[vdW-DF] Li12As2BiP in Imm2 (remark: doubtful): directional harmonic mean hole mass ⟨1/m_h*⟩⁻¹ = 0.402 m_0
[r2SCAN+rVV10] YGaI4 in C2/m: directional harmonic mean hole mass ⟨1/m_h*⟩⁻¹ = 0.508 m_0
[DFT (r2SCAN)] NaLiMnBr2Cl2 in Pm (remark: doubtful): directional harmonic mean hole mass ⟨1/m_h*⟩⁻¹ = 2.434 m_0
[r2SCAN+rVV10] InSbSe in Pm, sheet, 1 layer: directional harmonic mean hole mass ⟨1/m_h*⟩⁻¹ = 3.630 m_0
[TASK] ordered Cs0.5Rb0.5InO in Cm: directional harmonic mean hole mass ⟨1/m_h*⟩⁻¹ = 1.434 m_0
[DFT (PBEsol)] In4AlGa7P6As6 in P1: directional harmonic mean hole mass ⟨1/m_h*⟩⁻¹ = 0.128 m_0, mixing energy relative to In2Ga4P3As3 and In2Al4P3As3 in the P1 structure = 2.334 meV/atom
[HSE06+D3(BJ)] Sb6S4Te5 in Cm (remark: doubtful: the result may have an error that comes from the set-up or the analysis): directional harmonic mean hole mass ⟨1/m_h*⟩⁻¹ = 0.239 m_0
[DFT (r2SCAN)] ordered Cd0.8Zn0.2S0.6Se0.4 in Cm: directional harmonic mean hole mass ⟨1/m_h*⟩⁻¹ = 0.333 m_0